- LaPd₂Rh₂Hg (Imm2): LDA (VWN) (remark: doubtful: it includes the strain energy of another functional's geometry) energy of mixing from LaPd4Hg and LaRh4Hg in the F-43m structure 34.96 meV/atom